{"compound": "Sc3SiSe", "system": "(100)-oriented film, ca. 15 Å thick, in the ordered crystal's own setting, outermost Sc sites occupied by Fe", "method": "r²SCAN", "remark": "doubtful", "WF [eV]": 4.31}
{"compound": "TiCuSb", "space_group": "No. 139", "system": "neutral V_{Cu} center, 30-atom cell, μi = μi(pure element)", "method": "BEEF-vdW", "remark": "doubtful: it includes the strain energy of another functional's geometry", "formation energy [eV]": 0.35}
{"compound": "Cs2BaCd2O4", "space_group": "C2/m", "method": "SevenNet-l3i5 (machine-learned potential)", "bulk modulus B [GPa]": 35}
{"compound": "CrIr7", "space_group": "Fm-3m", "system": "Au substituting for Ir (next to 12 Ir), 1 in 28", "method": "PBEsol+DMFT", "maximum PM-phase persistent d-shell moment [Bohr magnetons]": 1.270, "maximum instantaneous local moment of a d shell [Bohr magnetons]": 2.406}